compound	case	theory	remark	result
a-In–Ga–Zn–O with cation ratio In:Ga:Zn = 5:1:3	O atom (bonded to 3 In and 1 Zn; 3.70 Å from the defect) at interstitial H (charge +1; as a hydroxyl; nearest metals In at 2.5 Å, In at 2.5 Å, In at 3.0 Å, In at 3.0 Å and In at 3.0 Å)	HSE06 on r²SCAN geometries	such values missed their lab check; a learned potential made the glass	electric quadrupole coupling constant C_Q of the O-17 nucleus -1.31 MHz
amorphous ternary oxide containing indium and zinc in a mole ratio of 2 to 1	O atom (bonded to 1 In and 3 Zn; 3.73 Å from the defect) at interstitial H (charge -1; as a hydroxyl; nearest metals Zn at 2.3 Å, Zn at 2.5 Å, In at 2.7 Å, In at 2.9 Å and In at 2.9 Å)	r2SCAN	such values missed their lab check; a learned potential made the glass; it may ionize in a larger cell; metals trap two of the electrons, and in HSE06 such forms are almost never as stable as charge +1; includes a lasting rearrangement of the glass	electric quadrupole coupling constant C_Q of the O-17 nucleus -1.35 MHz; electric-field-gradient (EFG) asymmetry η 0.34